Calculated properties

According to HSE06 on r²SCAN geometries, an O atom (bonded to 1 In and 3 Zn; 3.40 Å from the defect) at an O vacancy (charge +2; the missing O was bonded to 2 Ga and 2 Zn; nearest metals Zn at 2.4 Å, Ga at 2.4 Å, Zn at 2.5 Å, Ga at 3.0 Å and Zn at 3.1 Å) in amorphous In-Ga-Zn oxide (In:Ga:Zn = 1:3:6) (remark: such values missed their lab check; a learned potential made the glass) has a quadrupole coupling C_Q of ¹⁷O of 2.76 MHz.
According to LAK on r²SCAN geometries, an O atom (bonded to 2 Ga and 1 Zn; to 3 Ga without the defect; 1.62 Å from the defect) at an O vacancy (charge 0; the missing O was bonded to 2 Ga and 1 Zn; nearest metals Ga at 1.1 Å, Zn at 2.1 Å, Ga at 2.8 Å, Ga at 3.0 Å and Ga at 3.2 Å) in amorphous InGaZnO4 (remark: such values missed their lab check; a learned potential made the glass) has a quadrupole coupling C_Q of ¹⁷O of 4.13 MHz.
According to r2SCAN, an O atom (bonded to 3 Ga at 1.86 to 1.91 Å) (the lower in coupling of 2 such) in amorphous Ga₂O₃ (defect-free, melt-quenched sample 2) (remark: such values missed their lab check; a learned potential made the glass) has a quadrupole coupling C_Q of ¹⁷O of 3.98 MHz and a field-gradient asymmetry η of 0.45.
At the r2SCAN level, an O atom (bonded to 3 In and 1 Zn; 3.77 Å from the defect) at an O vacancy holding two H (charge +2; as one H on metal and a hydroxyl; the missing O was bonded to 2 In and 1 Ga; nearest metals Ga at 1.8 Å, In at 2.2 Å, In at 2.4 Å, Ga at 3.4 Å and Zn at 3.5 Å) in a-In–Ga–Zn–O with cation ratio In:Ga:Zn = 3:1:2 (remark: such values missed their lab check; a learned potential made the glass; the sign means little, as η is near 1) shows a quadrupole coupling C_Q of ¹⁷O of -2.97 MHz and a field-gradient asymmetry η of 0.96.